formula, case, method, remark, result
reaction SiHF2(GeH3) + H2O2 → H2O + SiF2(OH)(GeH3) in aqueous solution, "pure water as a continuum only, non-dissociated solutes at 1 mol/L", ωB97M-V/SMD//B3LYP-D4, checked against only a few measurements, "Gibbs free energy change for the reaction at 25 °C -452.6 kJ/mol; reaction energy (electronic, no ZPE or thermal corrections) -470.2 kJ/mol"
the aqueous reaction H2O + Si(OH)2(OSiH3)(CH2SiH3) → SiH3(OH) + Si(OH)3(CH2SiH3), "undissociated molecules at 1 mol/L in pure water, no explicit solvent", PBE0-D3(BJ)/SMD//B3LYP-D4, checked against only a few measurements, Gibbs free energy change for the reaction at 25 °C 7.8 kJ/mol
solution reaction HF + Ti(OH)3(OSi(OH)3) → SiF(OH)3 + Ti(OH)4 (solvent: water), "pure water as a continuum only, non-dissociated solutes at 1 mol/L", LC-ωPBE-D3(BJ)/SMD//B3LYP-D4, checked against only a few measurements; the continuum hydrates HF too weakly, Gibbs free energy change for the reaction at 25 °C -28.3 kJ/mol
transformation of H3PO4 plus SiF(OH)3 into HF plus Si(OH)3(OP(O)(OH)2) under aqueous conditions, "pure water as a continuum only, non-dissociated solutes at 1 mol/L", ωB97M-V/C-PCM//B3LYP-D4, checked against only a few measurements, Gibbs free energy change for the reaction at 25 °C 37.4 kJ/mol
the aqueous reaction H2O2 + GeH(OH)(SiH3)2 → H2O + GeH(OH)(SiH3)(OSiH3), "undissociated molecules at 1 mol/L in pure water, no explicit solvent", ωB97M-V/C-PCM//B3LYP-D4, checked against only a few measurements, Gibbs free energy change for the reaction at 25 °C -446.5 kJ/mol
transformation of Si(OH)3(OAl(OH)2(H2O)) into Si(OH)3(OP(O)(OH)2) by aqueous H3PO4 with release of Al(OH)3(H2O), "pure water as a continuum only, non-dissociated solutes at 1 mol/L", DLPNO-CCSD(T)/CBS//B3LYP-D4 plus ωB97M-V/SMD solvation, checked against only a few measurements, Gibbs free energy change for the reaction at 25 °C 23.1 kJ/mol
solution reaction NH3 + Mo(O)2(OH)(OMo(O)2(OH)) → Mo(O)2(OH)(NH2) + Mo(O)2(OH)2 (solvent: water), "pure water as a continuum only, non-dissociated solutes at 1 mol/L", DLPNO-CCSD(T)/CBS//B3LYP-D4 plus ωB97M-V/SMD solvation, checked against only a few measurements, Gibbs free energy change for the reaction at 25 °C -4.5 kJ/mol
the aqueous reaction HF + Si(OH)3(SiH2OH) → SiH2F(OH) + SiH(OH)3, "undissociated molecules at 1 mol/L in pure water, no explicit solvent", LC-ωPBE-D3(BJ)/SMD//B3LYP-D4, checked against only a few measurements; the continuum hydrates HF too weakly, Gibbs free energy change for the reaction at 25 °C -152.6 kJ/mol
reaction H2O + GeCl(OH)2(OGeH3) → GeH3(OH) + GeCl(OH)3 in aqueous solution, "pure water as a continuum only, non-dissociated solutes at 1 mol/L", r²SCAN-D4/SMD//B3LYP-D4, checked against only a few measurements, Gibbs free energy change for the reaction at 25 °C -3.3 kJ/mol
transformation of H2SO4 plus Si(OH)(OSiH3)3 into H2O plus Si(OSiH3)3(OS(O)2(OH)) under aqueous conditions, "pure water as a continuum only, non-dissociated solutes at 1 mol/L", LC-ωPBE-D3(BJ)/SMD//B3LYP-D4, checked against only a few measurements, Gibbs free energy change for the reaction at 25 °C 14.8 kJ/mol
solution reaction HF + Si(OH)3(OHf(OH)3) → Si(OH)4 + HfF(OH)3 (solvent: water), "pure water as a continuum only, non-dissociated solutes at 1 mol/L", DLPNO-CCSD(T)/CBS//B3LYP-D4 plus ωB97M-V/SMD solvation, checked against only a few measurements; the continuum hydrates HF too weakly, Gibbs free energy change for the reaction at 25 °C -35.7 kJ/mol
the aqueous reaction H3PO4 + Si(OH)3(OHf(OH)3) → P(O)(OH)2(OHf(OH)3) + Si(OH)4, "undissociated molecules at 1 mol/L in pure water, no explicit solvent", r²SCAN-D4/SMD//B3LYP-D4, checked against only a few measurements, Gibbs free energy change for the reaction at 25 °C -11.1 kJ/mol
aqueous reaction HF + Si(OH)3(C(SiH3)3) → SiF(OH)3 + SiH3(CH(SiH3)2), "pure water as a continuum only, non-dissociated solutes at 1 mol/L", r²SCAN-D4/SMD//B3LYP-D4, checked against only a few measurements; the continuum hydrates HF too weakly, Gibbs free energy change for the reaction at 25 °C -128.4 kJ/mol
the aqueous reaction H2O + In(OH)2(OInF2(H2O))(H2O) → InF2(OH)(H2O) + In(OH)3(H2O), "undissociated molecules at 1 mol/L in pure water, no explicit solvent", PBE0-D3(BJ)/SMD//B3LYP-D4, checked against only a few measurements, Gibbs free energy change for the reaction at 25 °C 45.1 kJ/mol
aqueous reaction CH3COOH + Al(OH)2(NHAl(OH)2(H2O))(H2O) → Al(OH)2(OC(O)(CH3))(H2O) + Al(OH)2(NH2)(H2O), "pure water as a continuum only, non-dissociated solutes at 1 mol/L", PBE0-D3(BJ)/SMD//B3LYP-D4, checked against only a few measurements, Gibbs free energy change for the reaction at 25 °C -40.1 kJ/mol
reaction CH3C(O)OOH + GeH(SiH3)3 → CH3COOH + GeH(SiH3)2(OSiH3) in aqueous solution, "pure water as a continuum only, non-dissociated solutes at 1 mol/L", ωB97M-V/C-PCM//B3LYP-D4, checked against only a few measurements, Gibbs free energy change for the reaction at 25 °C -410.8 kJ/mol